DFT results

Task: estimate the optB88-vdW result for the (100) surface of Hf2Ti3Ge4 in P21/c (12.9 Å film).
Answer: electronic density of states near the Fermi level (within about 0.2 eV) 0.754 states/eV per atom

Q: What does r2SCAN meta-GGA give for the La4CuZn(110) surface in No. 123 (slab thickness = 5.2 Å)?
A: The electronic density of states near the Fermi level (within about 0.2 eV) is 1.298 states/eV per atom.

Q: What does GGA-PBEsol give for Y2AgSe in Cmcm?
A: The electronic density of states near the Fermi level (within about 0.2 eV) is 0.520 states/eV per atom.

Task: estimate the HSE06 hybrid DFT result for the Heusler ZrCo2Al(110) surface (slab thickness = 8.5 Å).
Answer: electronic density of states near the Fermi level (within about 0.2 eV) 0.218 states/eV per atom, spin polarization near the Fermi level 69.52 % and largest on-site spin moment 1.541 Bohr magnetons

Task: estimate the r2SCAN meta-GGA result for the BaRuV2O8(10-10) surface in No. 164 (slab thickness = 14.3 Å).
Answer: electronic density of states near the Fermi level (within about 0.2 eV) 0.268 states/eV per atom, spin polarization near the Fermi level 26.12 % and largest on-site spin moment 1.403 Bohr magnetons

Task: estimate the GGA-PBEsol result for the MgPt2Ga(10-10) surface in No. 194 (slab thickness = 11.0 Å).
Answer: electronic density of states near the Fermi level (within about 0.2 eV) 0.412 states/eV per atom

Task: estimate the r2SCAN+SOC result for the ScHfP2(11-20) surface in No. 166 (slab thickness = 12.9 Å).
Answer: electronic density of states near the Fermi level (within about 0.2 eV) 0.430 states/eV per atom

Task: estimate the r2SCAN+SOC result for the HfPdCu(100) surface in No. 107 (slab thickness = 8.4 Å).
Answer: electronic density of states near the Fermi level (within about 0.2 eV) 0.684 states/eV per atom